| formula | case | functional | remark | ETS − E(separately adsorbed products) [eV] |
|---|---|---|---|---|
| reaction MoCp(CO)2* → Mo(CO)2* + (Cp)* on Mo(110) precovered with 11.4 O per nm² | cell cross-section 1.75 nm^2 | rev-vdW-DF2 | this method missed its lab check on clean surfaces' barriers; the layer rearranges into a higher form than its reference, and a lower one may exist; the layer has a lower arrangement that the search missed; the barrier may be far too high, as the path may not begin at the reactant's lowest pose | 2.26 |
| reaction O2* → 2 O* on Ru(0001) precovered with 1.3 chd per nm² | 1.59 nm² cell, chd: 1,3-cyclohexadiene | rev-vdW-DF2 | this method missed its lab check on clean surfaces' barriers; the search may have missed a lower arrangement of the layer; the saddle is mainly another motion than the bond's breaking | 3.76 |